MnCrIr2O5F3 (Pca21) by r2SCAN+U (remark: the magnetic order is undecided) => net moment 0.00 μB/atom
Mn9Pd10Pb (No. 83) by r2SCAN meta-GGA => largest atomic moment 4.17 μB, magnetisation 0.18 T, size of the spin polarisation at Fermi level 36 %, lead of parallel spins over the best other order -105 meV per magnetic atom
ScMn4P2 (No. 136) by r2SCAN meta-GGA => volume 13.5 Å³/atom
Sc3Zr15In2 (No. 6) by r2SCAN meta-GGA => shear modulus 42 GPa, Young's modulus 109 GPa
kesterite-type Cu2ZnGeS4 by DFT (PBE) => density 4.27 g/cm³, energy above competing phases -3 meV/atom, cohesive energy 3.48 eV/atom; vs observed: Cu2ZnGeS4 (tetragonal): density = 4.3561 g/cm³ (calculated from X-ray cell)
RbLiMgI4 (No. 23) by r2SCAN meta-GGA => net moment 0.00 μB/atom
U4PdGa12 (No. 229) by r2SCAN meta-GGA => energy of formation -0.48 eV/atom
UO2Cl (No. 63) by DFT (PBEsol) => volume 19.9 Å³/atom